Calculated properties

r2SCAN run on CuKHF₆ in P1 finished: absolute difference between majority- and minority-spin VBM energies = 0.04 eV, opposite-spin conduction band edge above the CBM = 0.03 eV
r2SCAN+U run on PaNiSr₂O₆ in C2/m finished: absolute difference between majority- and minority-spin VBM energies = 0.63 eV, opposite-spin conduction band edge above the CBM = 1.93 eV
r2SCAN+U run on FeTi₂P₃O₁₂ in R3̄c finished: absolute difference between majority- and minority-spin VBM energies = 1.65 eV, opposite-spin conduction band edge above the CBM = 1.20 eV
r2SCAN+U+rVV10 run on CuRb₂BrCl₃ in Aea2 finished: absolute difference between majority- and minority-spin VBM energies = 0.43 eV, opposite-spin conduction band edge above the CBM = 3.38 eV